{"formula": "SrCaMo2O8", "sg": "I-4m2", "case": "Ta substituting for Mo (site 1 of 2), 1 in 8", "xc": "r2SCAN meta-GGA", "total spin moment per cell [μB]": 1, "largest on-site spin moment [μB]": 0.222}
{"formula": "ordered GaP0.25As0.75", "sg": "P3m1, #156", "case": "neutral P_Ga defect (site 6 of 8), 48-atom cell", "xc": "r²SCAN+D3(BJ)", "total spin moment per cell [μB]": 0.000, "largest on-site spin moment [μB]": 0.000}
{"formula": "CoAsO4", "sg": "Pnc2, #30", "case": "Sn_As defect, 1 in 4", "xc": "mBEEF", "total spin moment per cell [μB]": 1, "largest on-site spin moment [μB]": 0.444}
{"formula": "Zn2Sn2NAs3", "sg": "C2, #5", "case": "Si_As defect (site 1 of 2), 1 in 12", "xc": "r²SCAN+D3(BJ)-ATM", "total spin moment per cell [μB]": 0.964, "largest on-site spin moment [μB]": 0.237}
{"formula": "Rb2ScAgF6", "sg": "R-3, #148", "case": "neutral Sc_Ag defect, 40-atom cell", "xc": "r²SCAN+rVV10", "remark": "doubtful: the moment doesn't fit the electron count, so bands are partly filled on this k-mesh", "total spin moment per cell [μB]": 1.403, "largest on-site spin moment [μB]": 0.639}
{"formula": "Li7VN4", "sg": "P42/nmc, #137", "case": "neutral Va_V defect, 48-atom cell", "xc": "DFT (PBEsol)", "total spin moment per cell [μB]": 5, "largest on-site spin moment [μB]": 0.789}
{"formula": "Ni2VPO7", "sg": "Cm, #8", "case": "Au_Ni defect, 1 in 6", "xc": "r²SCAN+rVV10", "total spin moment per cell [μB]": 11, "largest on-site spin moment [μB]": 1.710}
{"formula": "CaCoCuGe2", "sg": "I-4m2, #119", "case": "neutral Ge_Co defect, 25-atom cell", "xc": "r2SCAN meta-GGA", "remark": "doubtful", "total spin moment per cell [μB]": 5.139}
{"formula": "huntite-type YAl3B4O12", "case": "Zn_Al defect, 1 in 6", "xc": "DFT (PBEsol)", "total spin moment per cell [μB]": 1, "largest on-site spin moment [μB]": 0.104}
{"formula": "CaSnO3", "sg": "R-3", "case": "Mo substituting for Sn, 1 in 6", "xc": "MS1", "total spin moment per cell [μB]": 2, "largest on-site spin moment [μB]": 1.637}
{"formula": "3R-CuAlO2", "case": "P_O defect, 1 in 14", "xc": "r²SCAN+D4", "total spin moment per cell [μB]": 1, "largest on-site spin moment [μB]": 0.231}
{"formula": "InGa2PAs2", "sg": "P3m1, #156", "case": "neutral V_In defect (site 1 of 2), 36-atom cell", "xc": "r²SCAN+D4", "remark": "doubtful", "total spin moment per cell [μB]": 0.252, "largest on-site spin moment [μB]": 0.056}
{"formula": "MgBeSe2", "sg": "I-42d, #122", "case": "As_Se defect, 1 in 16", "xc": "DFT (PBEsol)", "total spin moment per cell [μB]": 0.998, "largest on-site spin moment [μB]": 0.287}
{"formula": "BSiPN4", "sg": "R3, #146", "case": "neutral V_B defect, 56-atom cell", "xc": "r2SCAN meta-GGA", "total spin moment per cell [μB]": 3, "largest on-site spin moment [μB]": 0.471}
{"formula": "MoPO4", "sg": "Cmcm, #63", "case": "vanadium at the Mo position, 1 in 8", "xc": "r²SCAN+rVV10", "remark": "not the ground state", "total spin moment per cell [μB]": 23, "largest on-site spin moment [μB]": 1.977}
{"formula": "Ta2O5", "sg": "Pmmn, #59", "case": "Ce_Ta defect, 12.5% Ce", "xc": "DFT (PBEsol)", "remark": "doubtful: the moment doesn't fit the electron count, so bands are partly filled on this k-mesh", "total spin moment per cell [μB]": 0.625, "largest on-site spin moment [μB]": 0.075}
{"formula": "ScAl2N3", "sg": "P-6m2, #187", "case": "neutral V_N defect (next to 3 Al and 2 Sc), 48-atom cell", "xc": "DD-r²SCANH", "remark": "doubtful", "total spin moment per cell [μB]": 0.500, "largest on-site spin moment [μB]": 0.035}
{"formula": "InMn2GaO6", "sg": "R3, #146", "case": "Si_Ga defect, 1 in 4", "xc": "r²SCAN+rVV10", "total spin moment per cell [μB]": 33, "largest on-site spin moment [μB]": 4.210}
{"formula": "Pb4SnSe4Te", "sg": "Cm, #8", "case": "neutral Se_Pb defect (site 3 of 4), 30-atom cell", "xc": "r2SCAN meta-GGA", "total spin moment per cell [μB]": 2, "largest on-site spin moment [μB]": 0.578}
{"formula": "Ba2CaSnSe4", "sg": "P2/m, #10", "case": "Bi_Sn defect, 1 in 4", "xc": "r²SCAN+D3(BJ)", "total spin moment per cell [μB]": 1, "largest on-site spin moment [μB]": 0.352}
{"formula": "Li3IrO4", "sg": "P-1, #2", "case": "neutral V_O defect (next to 1 Ir and 5 Li), 32-atom cell", "xc": "DFT (PBEsol)", "total spin moment per cell [μB]": 0.089, "largest on-site spin moment [μB]": 0.732}
{"formula": "wolframite-type ScNbO4", "case": "Hf_Sc defect, 1 in 4", "xc": "r2SCAN meta-GGA", "total spin moment per cell [μB]": 1, "largest on-site spin moment [μB]": 0.430}
{"formula": "PtS", "sg": "P42/mmc", "case": "Si substituting for S, 1 in 16", "xc": "vdW-DF-cx", "remark": "doubtful", "total spin moment per cell [μB]": 0.290, "largest on-site spin moment [μB]": 0.029}
{"formula": "SiC2N4", "sg": "Pn-3m", "case": "Ga substituting for Si, 1 in 8", "xc": "BLYP", "total spin moment per cell [μB]": 0.927, "largest on-site spin moment [μB]": 0.049}
{"formula": "InGaAl3P5", "sg": "Cm, #8", "case": "neutral V_P defect (site 3 of 5), 30-atom cell", "xc": "r2SCAN meta-GGA", "remark": "doubtful: two programs disagree under PBEsol", "total spin moment per cell [μB]": 1.001}
{"formula": "K2PbCr2O8", "sg": "R-3m", "case": "neutral O vacancy (site 1 of 2), 26-atom cell", "xc": "HSE06 hybrid DFT", "total spin moment per cell [μB]": 2, "largest on-site spin moment [μB]": 2.172}
{"formula": "ordered W0.25Mo0.75", "sg": "Fm-3m, #225", "case": "Fe_Mo defect (next to 4 Mo and 4 W), 8.33% Fe", "xc": "DFT (PBEsol)", "remark": "doubtful: the moment doesn't fit the electron count, so bands are partly filled on this k-mesh", "total spin moment per cell [μB]": 2.644, "largest on-site spin moment [μB]": 2.135}
{"formula": "Ti4Ni2O", "sg": "Fd-3m, #227", "case": "Sn_Ti defect (16-fold site), 1 in 16", "xc": "HISS", "total spin moment per cell [μB]": 12.87, "largest on-site spin moment [μB]": 0.613}
{"formula": "open-framework Si (Si24)", "case": "Te_Si defect (site 2 of 3), 1 in 36", "xc": "vdW-DF-cx", "remark": "doubtful", "total spin moment per cell [μB]": 0.136, "largest on-site spin moment [μB]": 0.038}
{"formula": "Li2MgCl4", "sg": "Cmmm, #65", "case": "Sb_Mg defect, 1 in 4", "xc": "BEEF-vdW", "total spin moment per cell [μB]": 0.998, "largest on-site spin moment [μB]": 0.356}
{"formula": "Cs3ReO4", "sg": "Imm2, #44", "case": "As_O defect (5-fold site), 25% As", "xc": "TASK", "total spin moment per cell [μB]": 1, "largest on-site spin moment [μB]": 0.768}
{"formula": "α-TeO2", "sg": "P41212, #92", "case": "Cu_Te defect, 1 in 16", "xc": "r²SCAN+rVV10", "total spin moment per cell [μB]": 0.980, "largest on-site spin moment [μB]": 0.155}